{"compound": "Ag1 La1 Mg1 Si2", "space_group": "I-4m2, tetragonal", "method": "DFT (PBEsol)", "elastic constant C33 [GPa]": 128.7, "elastic constant C44 [GPa]": 47.98, "Drude plasma energy (along c) [eV]": 4.045, "resistivity times mean free path, ρλ (mean over directions) [10⁻¹⁶ Ω m²]": 17.72, "resistivity times mean free path, ρλ (in the basal plane) [10⁻¹⁶ Ω m²]": 22.18, "resistivity times mean free path, ρλ (along c) [10⁻¹⁶ Ω m²]": 12.64}
{"compound": "Br6 Ga1 Pb1 Tl1", "space_group": "P3, trigonal", "method": "DFT (PBEsol)", "elastic constant C33 [GPa]": 5.53, "elastic constant C44 [GPa]": 5.00, "Poisson's ratio (Hill average)": 0.218, "longitudinal speed of sound in a polycrystal [km/s]": 1.630, "transverse speed of sound in a polycrystal [km/s]": 0.979, "elastic Debye temperature [K]": 101.4}
{"compound": "BaIr2Sb2", "space_group": "I4/mmm", "method": "r2SCAN meta-GGA", "elastic constant C33 [GPa]": 80.59, "elastic constant C44 [GPa]": 29.01, "Poisson's ratio (Hill average)": 0.294, "longitudinal speed of sound in a polycrystal [km/s]": 3.474, "transverse speed of sound in a polycrystal [km/s]": 1.877, "elastic Debye temperature [K]": 213.3}
{"compound": "Ag1 Ca3", "space_group": "P-6m2, hexagonal", "method": "BEEF-vdW", "elastic constant C33 [GPa]": 43.17, "elastic constant C44 [GPa]": 11.63, "Poisson's ratio (Hill average)": 0.317, "longitudinal speed of sound in a polycrystal [km/s]": 3.447, "transverse speed of sound in a polycrystal [km/s]": 1.786, "elastic Debye temperature [K]": 178.6}
{"compound": "Al2 Hf1 Ti1 Zn4", "space_group": "P-6m2, hexagonal", "method": "DFT (PBEsol)", "elastic constant C33 [GPa]": 160.1, "elastic constant C44 [GPa]": 47.74, "Poisson's ratio (Hill average)": 0.332, "longitudinal speed of sound in a polycrystal [km/s]": 4.789, "transverse speed of sound in a polycrystal [km/s]": 2.401, "elastic Debye temperature [K]": 319.7}
{"compound": "Ti2RhPtGe2", "space_group": "P-6m2", "method": "r2SCAN meta-GGA", "elastic constant C33 [GPa]": 251.3, "elastic constant C44 [GPa]": 38.75, "Poisson's ratio (Hill average)": 0.353, "longitudinal speed of sound in a polycrystal [km/s]": 5.162, "transverse speed of sound in a polycrystal [km/s]": 2.460, "elastic Debye temperature [K]": 334.3}
{"compound": "Cd1 Cl6 K1 Sb1", "space_group": "P312, trigonal", "method": "DFT (PBEsol)", "elastic constant C33 [GPa]": 12.69, "elastic constant C44 [GPa]": 6.09, "Poisson's ratio (Hill average)": 0.331, "longitudinal speed of sound in a polycrystal [km/s]": 2.733, "transverse speed of sound in a polycrystal [km/s]": 1.373, "elastic Debye temperature [K]": 146.7}
{"compound": "Co1 Ge1 W1", "space_group": "P63mc, hexagonal", "method": "HSE06 hybrid DFT", "elastic constant C33 [GPa]": 250.6, "elastic constant C44 [GPa]": 72.20, "Poisson's ratio (Hill average)": 0.301, "longitudinal speed of sound in a polycrystal [km/s]": 4.996, "transverse speed of sound in a polycrystal [km/s]": 2.667, "elastic Debye temperature [K]": 373.1}